Computed values

formula & symmetry & theory & result \\
\hline
BaSrPb2O6 & Pmc21 & r²SCAN & EFG V$_{zz}$ (Ba) -8.21 ×10²¹ V/m²; η$_{Q}$(Ba) 0.78; modulus of the barium nuclear quadrupole coupling e²Qq/h 46.9 MHz; highest pure quadrupole resonance frequency of barium 25.7 MHz; EFG V$_{zz}$ (Sr) -4.82 ×10²¹ V/m²; η$_{Q}$(Sr) 0.14 \\
CaW$_{2}$Al$_{4}$ & I4/mmm & r²SCAN & EFG V$_{zz}$ (Ca) 0.51 ×10²¹ V/m²; η$_{Q}$(Ca) 0.00; modulus of the calcium nuclear quadrupole coupling e²Qq/h 0.508 MHz; highest pure quadrupole resonance frequency of calcium 0.109 MHz; EFG V$_{zz}$ (W) -32.3 ×10²¹ V/m²; η$_{Q}$(W) 0.00 \\